alpha-Al2O3, Hf_Al-Ca_Al complex, spin-1/2 center with charge -1 and roughly C3 symmetry by r2SCAN on HSE06 geometries → net unpaired spin on all aluminum atoms combined 0.03 electrons, net unpaired spin on all calcium atoms combined 0.07 electrons, net unpaired spin on all hafnium atoms combined 0.60 electrons, net unpaired spin on all oxygen atoms combined 0.31 electrons